DFT results

| crystal | space group | method | result |
|---|---|---|---|
| RbBa2Ni2F9 | R3m | r2SCAN+U | ΔEf -3.2 eV atom⁻¹ |
| MgPZr | No. 129 | DFT (r2SCAN) | CIELAB lightness L* 69; CIELAB a* (+ red, − green) 1; CIELAB yellow-blue coordinate b* -4; C* value in CIELAB color space 4 |
| Rb2Ag3PaBr12 | R-3m | r2SCAN+rVV10 | Drude plasma energy ħΩ_p 0.42 eV; Fermi-surface rms average of vF 2.50 ×10⁵ m/s; ρ0λ product 751 ×10⁻¹⁶ Ω m²; minimum unscreened plasma frequency 0.02 eV; maximum plasma frequency 0.51 eV; ρλ along the most favorable axis 501 ×10⁻¹⁶ Ω m² |
| Al4AuSi2Y | No. 166 | DFT (r2SCAN) | calculated band gap with SOC 0.00 eV |